At the HSE06 level, Cu substituting for Si in Mg2SiO4 in P-3m1 (1 in 6) shows a length of lattice vector a of 5.955 Å, a c-axis length of 4.807 Å, an average distance from the dopant site to its 4 nearest neighbors of 1.827 Å and a ΔV_atom/V_atom of 0.957 %.
At the HSE06 level, selenium at the bromine position in Br6PbRb4 in R-3c (doped with 4.17% selenium) shows a length of lattice vector a of 13.52 Å, a c-axis length of 16.70 Å, an average nearest-neighbor distance at the doped site of 2.720 Å and a ΔV_atom/V_atom of -0.168 %.
According to r2SCAN, GeIrP in Pmn21 has a length of lattice vector a of 2.905 Å, a lattice constant b of 5.388 Å and a c-axis length of 6.102 Å.
According to PBEsol, AgO6V2 in P-1 has a length of lattice vector a of 3.611 Å, a lattice constant b of 5.136 Å, a c-axis length of 6.916 Å, a ρ_calc of 4.214 g/cm³, an average distance from each atom to its closest neighbor of 1.754 Å and a closest atom–atom distance of 1.656 Å.
At the r2SCAN level, CuHf4Zn3 in P4/mmm shows a length of lattice vector a of 3.256 Å, a c-axis length of 13.14 Å, a ρ_calc of 11.61 g/cm³, an average distance from each atom to its closest neighbor of 2.822 Å and a closest atom–atom distance of 2.798 Å.
At the HSE06 level, Fe substituting for Mg in Mg2AgAlS4 in I-42m (1 in 16) shows a length of lattice vector a of 5.716 Å, a c-axis length of 10.77 Å, an average distance from the dopant site to its 4 nearest neighbors of 2.389 Å and a ΔV_atom/V_atom of -0.295 %.
According to r2SCAN, AlIn3N3P in Cm has a length of lattice vector a of 7.290 Å, a lattice constant b of 7.158 Å, a c-axis length of 6.063 Å, a ρ_calc of 5.688 g/cm³, an average distance from each atom to its closest neighbor of 2.062 Å and an angle β between the conventional lattice vectors a and c of 124.9 degrees.
According to r²SCAN+D3(BJ), Bi substituting for Nb in NbReS4 in P-1 (1 in 6) has a length of lattice vector a of 6.351 Å, a lattice constant b of 6.731 Å, a c-axis length of 6.659 Å, an average distance from the dopant site to its 8 nearest neighbors of 2.821 Å and a ΔV_atom/V_atom of 2.903 %.
At the r2SCAN level, tellurium at the boron position in vanadium diboride in P-3m1 (1-in-36 replacement) shows a length of lattice vector a of 3.034 Å, a c-axis length of 3.071 Å, an average distance from the dopant site to its 3 nearest neighbors of 2.084 Å and a ΔV_atom/V_atom of 5.270 %.
At the r2SCAN level, As4Ga2In3Sb in Cm shows a length of lattice vector a of 14.15 Å, a lattice constant b of 4.250 Å, a c-axis length of 10.43 Å, a ρ_calc of 5.513 g/cm³, an average distance from each atom to its closest neighbor of 2.541 Å and an angle β between the conventional lattice vectors a and c of 119.6 degrees.
According to r2SCAN, niobium at the hafnium position in Bi5HfLa3 in P63/mcm (1-in-4 replacement) has a length of lattice vector a of 9.861 Å, a c-axis length of 6.539 Å, an average distance from the dopant site to its 8 nearest neighbors of 3.027 Å and a ΔV_atom/V_atom of -0.531 %.
At the r2SCAN level, Ta substituting for Y (16-fold site) in Y3Cu7Zn2 in C2/m (1 in 9) shows a length of lattice vector a of 8.922 Å, a lattice constant b of 5.152 Å, a c-axis length of 8.714 Å, an average distance from the dopant site to its 16 nearest neighbors of 3.000 Å and a ΔV_atom/V_atom of -1.836 %.
According to r2SCAN, CdZnTe2 in R3m has a length of lattice vector a of 4.470 Å and a c-axis length of 22.07 Å.
According to r2SCAN, NbPd14Sc in P4/mmm has a length of lattice vector a of 5.577 Å and a c-axis length of 7.828 Å.
At the r2SCAN level, bromine at the selenium position (site 3 of 3) in Se8Ti5 in C2/m (1-in-16 replacement) shows a length of lattice vector a of 12.07 Å, a lattice constant b of 7.259 Å, a c-axis length of 8.613 Å, an average distance from the dopant site to its 4 nearest neighbors of 2.754 Å and a ΔV_atom/V_atom of 0.792 %.
At the r2SCAN level, Ag5Cu in Amm2 shows a length of lattice vector a of 4.663 Å, a lattice constant b of 2.884 Å, a c-axis length of 14.66 Å, a ρ_calc of 10.16 g/cm³, an average distance from each atom to its closest neighbor of 2.782 Å and a closest atom–atom distance of 2.758 Å.
According to r2SCAN, Fe4Ti3Zr in P4/mmm has a length of lattice vector a of 4.235 Å and a c-axis length of 5.999 Å.
According to r2SCAN, chlorine at the nitrogen position in MoNTa in P4/nmm (1-in-8 replacement) has a length of lattice vector a of 3.119 Å, a c-axis length of 7.896 Å, an average distance from the dopant site to its 6 nearest neighbors of 2.413 Å and a ΔV_atom/V_atom of 3.803 %.
According to r²SCAN+D3(BJ), Al3B5N5P3 in Cm has a length of lattice vector a of 22.80 Å, a lattice constant b of 3.018 Å and a c-axis length of 5.064 Å.
According to r2SCAN, bromine at the sulfur position (site 3 of 3) in a sheet of thiodithiazyl dichloride (1-in-15 replacement) has a length of lattice vector a of 5.497 Å, a lattice constant b of 6.438 Å, a height difference Δz between the highest and lowest atoms of 3.447 Å, an average nearest-neighbor distance at the doped site of 1.914 Å and a relative variation of the area per atom of 0.435 %.
At the r²SCAN+D3(BJ) level, V substituting for Ta (site 4 of 4) in Ta4MoS10 in R3m (25% V) shows a length of lattice vector a of 3.270 Å, a c-axis length of 90.95 Å, an average distance from the dopant site to its 6 nearest neighbors of 2.382 Å and a ΔV_atom/V_atom of -1.793 %.
At the r²SCAN+D3(BJ) level, PtSe5Ta in Cmcm shows a length of lattice vector a of 3.513 Å, a lattice constant b of 12.55 Å, a c-axis length of 14.32 Å, a ρ_calc of 8.112 g/cm³, an average distance from each atom to its closest neighbor of 2.525 Å and a mean layer spacing of 6.276 Å.
According to r2SCAN, Bi substituting for Ti in TiAl2 in I41/amd (1 in 8) has a length of lattice vector a of 3.993 Å, a c-axis length of 24.71 Å, an average distance from the dopant site to its 12 nearest neighbors of 2.939 Å and a ΔV_atom/V_atom of 4.498 %.
According to r2SCAN, scandium at the zirconium position in NbW4Zr in F-43m (1-in-4 replacement) has a length of lattice vector a of 7.547 Å, an average distance from the dopant site to its 16 nearest neighbors of 3.156 Å and a ΔV_atom/V_atom of -0.247 %.
At the r2SCAN level, D019 Ni3Sn shows a length of lattice vector a of 5.250 Å, a c-axis length of 4.210 Å, a ρ_calc of 9.741 g/cm³, an average distance from each atom to its closest neighbor of 2.541 Å and a closest atom–atom distance of 2.512 Å. In the lab, Ni3Sn (P63/mmc) shows a = 5.296 Å (LT, Mg3Cd type, XRD).
According to r2SCAN, V5Cr in Cmmm has a length of lattice vector a of 4.050 Å, a lattice constant b of 12.89 Å and a c-axis length of 2.965 Å.
According to r²SCAN+D3(BJ), Nb substituting for Ta in TaPtSe3Te in Cm (25% Nb) has a length of lattice vector a of 13.99 Å, a lattice constant b of 3.639 Å, a c-axis length of 6.157 Å, an average distance from the dopant site to its 8 nearest neighbors of 2.762 Å and a ΔV_atom/V_atom of -0.139 %.
According to r2SCAN, Al3Pd2Sc3Si in P-62m has a length of lattice vector a of 7.101 Å, a c-axis length of 3.613 Å, a ρ_calc of 4.807 g/cm³, an average distance from each atom to its closest neighbor of 2.680 Å and a closest atom–atom distance of 2.593 Å.
At the r2SCAN level, molybdenum at the tantalum position (site 1 of 2) in N8Nb5Ta3 in P-6m2 (doped with 11.1% molybdenum) shows a length of lattice vector a of 2.958 Å, a c-axis length of 22.40 Å, an average distance from the dopant site to its 6 nearest neighbors of 2.201 Å and a ΔV_atom/V_atom of -0.207 %.
At the PBEsol level, Au2MgMn in P4/mmm shows a length of lattice vector a of 3.206 Å and a c-axis length of 6.420 Å.
According to r2SCAN, V substituting for Mo in Ta3Mo2 in I4/mmm (1 in 10) has a length of lattice vector a of 3.229 Å, a c-axis length of 16.14 Å, an average distance from the dopant site to its 8 nearest neighbors of 2.774 Å and a ΔV_atom/V_atom of -0.323 %.
At the r2SCAN level, magnesium at the indium position in B1 indium(III) nitride (doped with 6.25% magnesium) shows a length of lattice vector a of 4.646 Å, an average distance from the dopant site to its 6 nearest neighbors of 2.324 Å and a ΔV_atom/V_atom of -1.041 %.